Computed values

Q: What does optB88-vdW//rev-vdW-DF2 give for decomposition of adsorbed CF<sub>3</sub>C(O)CCO to adsorbed CC(CF<sub>3</sub>)O and adsorbed CO on the Ir(211) surface (remark: not checked against measurements)?
A: The Δ<sub>r</sub>E for separately adsorbed species is -1.20 eV.

Q: What does r2SCAN on r2SCAN+rVV10 geometries give for the reaction Si-C + H2O → Si-OH + H-C of one molecule with one Si-C bond in hydrogen-free a-SiOC containing 9 at.% carbon (Si<sub>42</sub>C<sub>10</sub>O<sub>64</sub> cell) (lowest-lying among such bonds considered) (remark: the same calculation in r2SCAN+rVV10 missed its lab check on reaction energies; the glass is a bond-switching model)?
A: The E(product) − E(empty glass) − E(free molecule) is -1.92 eV.

Task: estimate the optB88-vdW//rev-vdW-DF2 result for the reaction SiH2F* → SiHF* + H* on Si-terminated tetragonal MoSi2(112) (remark: not checked against measurements).
Answer: Δ<sub>r</sub>E for separately adsorbed species -0.25 eV

Q: What does RPBE//rev-vdW-DF2 give for dissociation of adsorbed BF into B* and F* on Mo(321) at a B precoverage of 23.4 nm⁻² (1.11 nm² surface supercell) (remark: not checked against measurements; the surface itself rearranges; the layer rearranges into a lower form than its reference; the layer has a lower arrangement that the search missed)?
A: The Δ<sub>r</sub>E for separately adsorbed species is 0.55 eV.

Task: estimate the r2SCAN+rVV10//rev-vdW-DF2 result for the reaction CHNH2* → CNH2* + H* on Al/Co-terminated CoAl(110) (remark: not checked against measurements; the slab's lower magnetic state isn't used).
Answer: Δ<sub>r</sub>E for separately adsorbed species -1.02 eV

Q: What does HSE06-D3(BJ)//r2SCAN+rVV10 give for the reaction Hthd → thd* + H* (by O-H scission; Hthd = 2,2,6,6-tetramethyl-3,5-heptanedione (enol)) on amorphous Al2O3 with 7.2 OH per nm² (2.22 nm² cell) (remark: not checked against measurements; one patch of a glass that a learned potential made; the slab has a lower form)?
A: The E(adsorbed products) − E(separated reactants) is -0.71 eV.

Q: What does rev-vdW-DF2 give for the reaction H2* → 2 H* on Ru(0001) precovered with 1.3 (EtCp) per nm² (1.59 nm² cell) (remark: not checked against measurements; an adsorbed state may be short-lived)?
A: The Δ<sub>r</sub>E for separately adsorbed species is -0.65 eV.

Q: What does optB88-vdW//r2SCAN+rVV10 give for the reaction O-H* + hexyne → O-(hexyne·H)* (hexyne = 3-hexyne) on amorphous Ta2O5 with 4.7 OH per nm² (1.27 nm² cell) (remark: not checked against measurements; one patch of a glass that a learned potential made; the slab has a lower form)?
A: The ΔE, separated reactants → adsorbed products, annealed surface is -1.83 eV.

Task: estimate the RPBE//rev-vdW-DF2 result for cyclo[CH(SiI)CHCHCHCH](ads) → cyclo[CH(Si)CHCHCHCH](ads) + I(ads) over Si-terminated CoSi<sub>2</sub> (111) (remark: not checked against measurements).
Answer: Δ<sub>r</sub>E for separately adsorbed species -0.79 eV

Q: What does rev-vdW-DF2//r2SCAN+rVV10 give for the reaction GeH3* + H* → GeH2* + H2(g) (elimination from an adsorbed fragment; the group's H leaves with the other site's H) at neighbouring atoms of two dimers in one row (Si-GeH3 and Si-H) on otherwise H-saturated Si(001)(2×1) (surface cell area 2.36 nm²) (remark: not checked against measurements)?
A: The reaction energy with products at infinite separation is 0.97 eV, the reaction energy, final state = products on the surface before desorption is 0.90 eV and the energy cost of desorbing the gaseous product from the surface is 0.06 eV.

Task: estimate the optB88-vdW//r2SCAN+rVV10 result for the reaction [CO2]H* + RuO4 → [CO2]ORuO2(OH)* at a full inhibitor layer of HCOOH (bound by HCOOH + OH* → CHO2* + H2O; 4.1 per nm²) on OH-terminated amorphous SiO<sub>2</sub> (4.1 OH nm⁻²) (1.45 nm² surface unit cell) (remark: not checked against measurements; one patch of a glass that a learned potential made; the slab has a lower form).
Answer: E(adsorbed products) − E(separated reactants) -2.03 eV

Q: What does r2SCAN+rVV10//rev-vdW-DF2 give for the reaction CH2CH2I* → CH2ICH* + H* on W(110) (remark: not checked against measurements)?
A: The Δ<sub>r</sub>E for separately adsorbed species is -0.26 eV.

Task: estimate the r2SCAN+rVV10 result for the reaction [C2H5O]* + Hf(NMe2)4 → NMe2* + [C2H5O]Hf(NMe2)3 (Hf(NMe2)4 = tetrakis(dimethylamido)hafnium) at a full inhibitor layer of ethanol (bound by EtOH + OH* → C2H5O* + H2O; 4.1 per nm²) on OH-terminated amorphous TiO<sub>2</sub> (4.1 OH nm⁻²) (1.46 nm² surface unit cell) (remark: not checked against measurements; one patch of a glass that a learned potential made).
Answer: reaction energy including product desorption, relative to the separated reactants -0.09 eV

Q: What does rev-vdW-DF2 give for the reaction Nb(CH3NCH2)(N(CH3)2)* → Nb(N(CH3)2)* + CH3NCH2* on Si-terminated NbSi2(10-12) (remark: this method puts whole depositions too far uphill)?
A: The Δ<sub>r</sub>E for separately adsorbed species is 0.15 eV.

Q: What does r2SCAN+rVV10 give for the reaction WCl5 → WCl4* + Cl* on clean (111) facet of Cu (0.88 nm² surface unit cell) (remark: not checked against measurements)?
A: The E(adsorbed products) − E(separated reactants) is -3.07 eV.

Task: estimate the PBE0-D3(BJ) on r2SCAN+rVV10 geometries result for the reaction Mg-O + H2O → Mg-OH + H-O of one molecule with one Mg-O bond in MgAl<sub>2</sub>O<sub>4</sub> in non-crystalline form (at one 2.14 Å bond picked for a low product, with the attacked Mg bonded to 5 O, and the leaving O to 2 Al and 2 Mg at angles of 106°, 116° and 130° to the bond) (remark: the same calculation in r2SCAN+rVV10 missed its lab check on reaction energies; a learned potential made the glass; other bonds change too; the search is unsure in glasses with a metal; includes a lasting rearrangement of the glass).
Answer: E(product) − E(empty glass) − E(free molecule) -0.87 eV